Computed values

r2SCAN gives La3Pd [Cmcm] a cell parameter a of 3.960 Å, a unit cell dimension b of 12.42 Å and a lattice parameter c of 10.24 Å.
r2SCAN gives Sc5MoN6 [C2/m] a mean density of states in a window of roughly ±0.4 eV centred on E_F of 0.381 states/eV per atom.